Simulation summary

* Te₆₁Ge₂₅Se₁₄ glass: r2SCAN+rVV10 (remark: a learned potential made the glass) density 5.270 g/cm³, Young's modulus 19.6 GPa, mean coordination 2.55, mean bond length 2.628 Å, formation energy 0.0162 eV/atom
* Ga₂O₃-GeO₂-WO₃ glass (molar ratio 39.9:32.2:28): r2SCAN+rVV10 (remark: a learned potential made the glass) density 5.112 g/cm³, Young's modulus 68.9 GPa, mean coordination of the cations 4.60, mean bond length 1.854 Å, formation energy -1.98 eV/atom
* Al₂O₃-Y₂O₃-SiO₂-Ta₂O₅ glass (molar ratio 35.7:31.7:23.8:8.8): a learned potential density 4.385 g/cm³, number density 77.00 atoms/nm³, mean coordination of the cations 5.279
* S₇₃Ge₁₇Ag₁₀ glass: r2SCAN+rVV10 (remark: a learned potential made the glass) density 3.165 g/cm³, Young's modulus 21.3 GPa, mean coordination 2.78, mean bond length 2.297 Å, formation energy -0.101 eV/atom
* amorphous As13Te56S31: r2SCAN+rVV10 (remark: a learned potential made the glass) density 4.750 g/cm³, Young's modulus 16.6 GPa, mean coordination 2.27, mean bond length 2.571 Å, formation energy 0.0757 eV/atom
* amorphous Si65B35 oxynitride with 50% N: r2SCAN+rVV10 (remark: a learned potential made the glass) density 2.421 g/cm³, Young's modulus 121 GPa, mean coordination of the cations 3.63, mean bond length 1.617 Å, formation energy -1.81 eV/atom
* SiO₂-Y₂O₃-B₂O₃-Al₂O₃ glass (molar ratio 70.1:16.2:8.4:5.2): r2SCAN+rVV10 (remark: a learned potential made the glass) density 3.110 g/cm³, Young's modulus 69.7 GPa, mean coordination of the cations 4.45, mean bond length 1.853 Å, formation energy -3.14 eV/atom
* amorphous Si61Mg39 oxynitride with 50% N: r2SCAN+rVV10 (remark: a learned potential made the glass) density 2.917 g/cm³, Young's modulus 158 GPa, mean coordination of the cations 4.28, mean bond length 1.865 Å, formation energy -2.02 eV/atom